O-covered Ru(0001) (8.9 O atoms per nm² on the terrace), etch step *RuO3 + *O → RuO4(g) (the Ru is an adatom, and takes O from the terrace), 1.01 nm² cell | rev-vdW-DF2//r²SCAN+rVV10 (remark: not checked against measurements) | reaction energy including product desorption: 3.82 eV | ΔE to the adsorbed final state, prior to desorption: 1.07 eV | product desorption energy: 2.75 eV | energy change to the adsorbed product in its lowest-energy binding mode found: 0.68 eV | energy to desorb the gaseous product from its lowest-energy adsorbed form found: 3.14 eV